{"compound": "clean TiN(100) surface", "system": "tricarbonyl(cycloheptatriene)molybdenum adsorbed on a full inhibitor layer of aniline (bound by aniline → C6H6N* + ½ H2; 4.5 per nm²), less one molecule per cell,, A = 1.78 nm² per cell", "method": "r2SCAN+rVV10", "remark": "its electronic state is in doubt", "minimum H(molecule)–C(inhibitor) distance [Å]": 2.51, "vertical position of the precursor's Mo atom relative to the topmost non-hydrogen atom of the unperturbed layer, positive above [Å]": 2.0, "Bader charge of the adsorbate [e]": -0.04}
{"compound": "pristine Cu(110)", "system": "tricarbonyl(trimethylenemethane)ruthenium adsorbed on a full inhibitor layer of aniline (bound by aniline → C6H6N* + ½ H2; 3.7 per nm²), A = 1.08 nm² per cell", "method": "r2SCAN+rVV10", "minimum H(molecule)–C(inhibitor) distance [Å]": 2.67, "vertical position of the precursor's Ru atom relative to the topmost non-hydrogen atom of the unperturbed layer, positive above [Å]": 1.5, "Bader charge of the adsorbate [e]": -0.04}